Simulation summary

With GFN1-xTB (tight binding), we obtain for NiAs-type AlAs (+2.4% biaxial strain parallel to (0001), zero out-of-plane strain) (remark: doubtful: it relaxed to a cell whose proportions differ from the given one's by over 8%) a lowest optical phonon at the zone centre (negative if imaginary) of 110.4 cm⁻¹.
Calculations on HfRuSn (F$\bar{4}$3m, No. 216) with vdW-DF3-opt1 yield a lowest optical phonon at the zone centre (negative if imaginary) of 144.1 cm⁻¹.